Computed values

Compound & System & Method & Remark & Result \\
\hline
palladium at the Σ5 (310)[001] symmetric tilt grain boundary in fcc copper & one solute atom per 0.81 nm² & RPBE & only its sign in r2SCAN was checked against measurements & solute-induced change in the work of separation per solute atom in the Rice-Wang model, solute staying where cleavage leaves it (negative = embrittling) 0.32 eV \\
O impurity in the Σ5 (001) twist GB of bcc Mo & one solute atom per 0.99 nm² & r²SCAN & only its sign was checked against measurements & Rice-Wang embrittlement energy per solute atom, signed negative for embrittlers and positive for cohesion enhancers, solute at its lowest-energy site on either fracture surface -1.19 eV; solute-induced change in work of separation, with the solute at its most stable site on either fracture surface -0.19 J/m² \\